At the r2SCAN ΔSCF level, a nearest-neighbor O_S–O_S pair in molybdenite (MoS2) (P63/mmc, no. 194) (2H polytype, at the measured lattice, charge 0, atom: Mo with 2 O at 2.06 Å and 4 S at 2.40 Å, 2.1 Å from the defect) (remark: such values missed their lab check, which had only other elements) shows a core-level Mo 3d binding-energy shift (relative to the perfect crystal) of 0.47 eV, an initial-state part of the Mo 3d shift (relative to the perfect crystal) of 0.47 eV and a final-state (screening) part of the Mo 3d shift (relative to the perfect crystal) of 0.00 eV.